Computed values

amorphous HfO2 with 6.7 OH per nm², O atom (bonded to Mo; accepting an H bond from O) of intact adsorbed MoO2Cl2, coverage 0.84 per nm² by r²SCAN ΔSCF on r²SCAN+rVV10 geometries (remark: not checked against measurements; one small patch, and a learned potential made the glass) → initial-state contribution to the oxygen 1s chemical shift from oxygen bonded to molybdenum in MoO2Cl2 vapour -1.20 eV
quartz (silica) in P3221, #154, Zr atom occupying a Si lattice site complexed with a missing Si atom, charge 0, atom: O with 2 O at 1.44 to 1.48 Å and 1 Zr at 2.47 Å, part of the defect by r²SCAN ΔSCF (remark: such values missed their lab check) → initial-state term of ΔEB(O 1s) (defective minus perfect crystal) 5.04 eV